Computed values

Compound & Case & Theory & Remark & Thermodynamic threshold (T = 0 K) [eV] \\
\hline
the gas-phase dissociative ionization e⁻ + MoF5(OH) → MoF4(OH) + F⁺ + 2 e⁻ & - & ωB97M-V//ωB97X-D3(BJ) & not checked against measurements & 20.76 \\
gas-phase EI fragmentation pathway OCH2CF3 + e⁻ → CF3CH2 + O⁺ + 2e⁻ & parent molecule: 2,2,2-trifluoroethoxyl radical & PBE0-D3(BJ)//ωB97X-D3(BJ) & not checked against measurements & 17.74 \\
gas-phase dissociative electron attachment e⁻ + SbH2(NMe2) → SbH(NMe2)⁻ + H & - & r2SCAN-D4//ωB97X-D3(BJ) & not checked against measurements & 1.49 \\
gas-phase dissociative ionization e⁻ + GeMe3Br → GeMe3 + Br⁺ + 2 e⁻ & - & r2SCAN-D4//ωB97X-D3(BJ) & not checked against measurements & 15.67 \\
the gas-phase dissociative electron attachment e⁻ + CoOBr → CoBr⁻ + O & - & r2SCAN-D4//ωB97X-D3(BJ) & not checked against measurements; a ground state's spin is unsure & 3.14 \\
gas-phase EI fragmentation pathway AsHBr2 + e⁻ → AsBr2 + H⁺ + 2e⁻ & - & ωB97M-V//ωB97X-D3(BJ) & not checked against measurements & 16.18 \\
dissociative electron attachment to gas-phase Mg(CF3)Cl forming CF3⁻ and MgCl & - & ωB97M-V//ωB97X-D3(BJ) & not checked against measurements & 1.07 \\
electron-induced cleavage of a free InCl(OH)2 molecule into neutral InCl(OH), the OH⁺ fragment ion and 2 outgoing electrons & - & ωB97M-V//ωB97X-D3(BJ) & not checked against measurements & 16.48 \\
gas-phase dissociative electron attachment e⁻ + ZnCl2(NHMe2) → ZnCl(NHMe2) + Cl⁻ & - & B2GP-PLYP-D3(BJ)//ωB97X-D3(BJ) & not checked against measurements & 1.12 \\
gas-phase dissociative electron attachment e⁻ + Te(OH)(OMe) → Te(OH) + OCH3⁻ & - & ωB97M-V//ωB97X-D3(BJ) & not checked against measurements & 0.82 \\
dissociative attachment process e + VOCl3 → Cl⁻ + VOCl2 in the gas phase & - & PBE0-D3(BJ)//ωB97X-D3(BJ) & not checked against measurements & -0.30 \\
the gas-phase dissociative electron attachment e⁻ + AuMe3 → AuMe2⁻ + CH3 & - & r2SCAN-D4//ωB97X-D3(BJ) & not checked against measurements & -0.87 \\